DFT results

crystal; symmetry; theory; adsorption energy of the undissociated CH₄ molecule with the r²SCAN meta-GGA [eV]
tetragonal AlSr₂O₄(001) surface; I4/mmm; r2SCAN; -0.13